Simulation summary

CsYTe3O8 in R-3 by revPBE+D3 -> theoretical direct band gap 3.44 eV